Within r2SCAN+rVV10, the neutral carbon vacancy (V<sub>C</sub>) in C1 N2 Y6 in C2/m, #12 (C-rich chemical potentials) is found to have a defect formation enthalpy ΔH<sub>f</sub> of 1.69 eV.